| compound | symmetry | case | method | remark | result |
|---|---|---|---|---|---|
| AlPSe₄ | P-42c, No. 112 | electron transport | r²SCAN+SOC | - | Seebeck coefficient at 900 K (doping 1e+18 per cm³) -619 μV/K; Seebeck coefficient at 900 K (doping 1e+19 per cm³) -421 μV/K; Seebeck coefficient at 900 K (doping 1e+20 per cm³) -229 μV/K |
| CsAgCl₃ | I4/mmm, No. 139 | - | r²SCAN+rVV10 | - | nearest neighbours (Ag–Cl) 2.44 Å; nearest neighbours (Cs–Cl) 3.60 Å |
| CaCd₂As₂ | P-3m1, No. 164 | - | r²SCAN+SOC | The undoped crystal's own electrons and holes change the coefficient by 10 μV/K or more up to 10¹⁸ per cm³ at 900 K, and the second set's often at heavier doping and lower temperature too. Those values hang on the gap, and on giving electrons and holes the same relaxation time. r2SCAN usually makes a gap too narrow. HSE06 gives these bands a gap of 0.87 eV | undoped Seebeck coefficient (a, 600 K) -464 μV/K; undoped Seebeck coefficient (a, 900 K) -337 μV/K; undoped Seebeck coefficient (c, 600 K) -29 μV/K; undoped Seebeck coefficient (c, 900 K) 136 μV/K |
| Sr₃CdIrO₆ | R-3c, No. 167 | at 600 K | DFT (r2SCAN) | - | lattice thermal conductivity within one 100 nm grain (a) 1.6 W/(m K); lattice thermal conductivity within one 100 nm grain (b) 1.6 W/(m K); lattice thermal conductivity within one 100 nm grain (c) 2.5 W/(m K) |